Calculated properties

Al5GaN5Sb [R3]
functional: DFT-r2SCAN
remark: without LO-TO splitting
top optical phonon: 696 cm-1

AlCuGa [F-43m]
functional: SevenNet-0 (machine-learned potential)
remark: without LO-TO splitting
top optical phonon: 242 cm-1

CIrV2 [R3m]
functional: DFT-PBEsol
remark: without LO-TO splitting
top optical phonon: 756 cm-1

Nb4C2SeSTe2 [Cm], +1.5% biaxial strain in the (100) plane
functional: r²SCAN+D3(BJ)
remark: without LO-TO splitting
top optical phonon: 570 cm-1

TaMo2Mn [Immm]
functional: DFT-PBEsol
remark: without LO-TO splitting
top optical phonon: 260 cm-1

Ca2SrI6 [P-62m]
functional: DFT-HSE06
remark: without LO-TO splitting
top optical phonon: 143 cm-1

GeNbRh [F-43m], uniaxial strain ε = +1% along [110]
functional: DFT-PBEsol
remark: without LO-TO splitting
top optical phonon: 248 cm-1

O4SiTi [Cmmm]
functional: rigid-ion Morse (force field)
remark: without LO-TO splitting
top optical phonon: 953 cm-1